Calculated properties

1. Ag2 As1 Cu1 O4 (P1, No. 1): r²SCAN (remark: without LO-TO splitting) highest optical phonon frequency at Γ 824 cm⁻¹
2. Ca1 O6 Pd1 Se1 (P312, No. 149): r²SCAN (remark: without LO-TO splitting) highest optical phonon frequency at Γ 699 cm⁻¹
3. C1 La2 N2 O4 Si1 (P21/c, No. 14): r²SCAN (remark: without LO-TO splitting) highest optical phonon frequency at Γ 2068 cm⁻¹
4. grattarolaite (Fe3O3(PO4)): r²SCAN+U (remark: without LO-TO splitting) highest optical phonon frequency at Γ 1080 cm⁻¹
5. MgNiP2O7 (C2): PBEsol+U (remark: without LO-TO splitting) highest optical phonon frequency at Γ 1110 cm⁻¹
6. KScSeS (R3m): r²SCAN (remark: without LO-TO splitting) highest optical phonon frequency at Γ 313 cm⁻¹
7. HoTiSi (P4/nmm): r²SCAN (remark: without LO-TO splitting) highest optical phonon frequency at Γ 320 cm⁻¹
8. corkite (PbFe3(PO4)(SO4)(OH)6): r²SCAN+U (remark: without LO-TO splitting) highest optical phonon frequency at Γ 3543 cm⁻¹
9. Cu3 S1 Te3 V1 (R3m, No. 160): r²SCAN (remark: without LO-TO splitting) highest optical phonon frequency at Γ 420 cm⁻¹
10. perovskite-type LaRh3B: r²SCAN (remark: without LO-TO splitting) highest optical phonon frequency at Γ 450 cm⁻¹
11. Ga1 Ni1 Zr1 (P-62m, No. 189): r²SCAN (remark: has imaginary modes; without LO-TO splitting) highest optical phonon frequency at Γ 238 cm⁻¹
12. GaAl2N3 (Cm): r²SCAN (remark: without LO-TO splitting) highest optical phonon frequency at Γ 792 cm⁻¹
13. Mg1 O7 Se2 (P-1, No. 2): r²SCAN (remark: without LO-TO splitting) highest optical phonon frequency at Γ 1018 cm⁻¹
14. RbH2PO2 (Pnma): r²SCAN (remark: without LO-TO splitting) highest optical phonon frequency at Γ 2345 cm⁻¹
15. Ca1 Hf1 O3 (R-3, No. 148): r²SCAN (remark: without LO-TO splitting) highest optical phonon frequency at Γ 666 cm⁻¹
16. As1 F7 Pb1 (P-1, No. 2): r²SCAN+rVV10 (remark: without LO-TO splitting) highest optical phonon frequency at Γ 696 cm⁻¹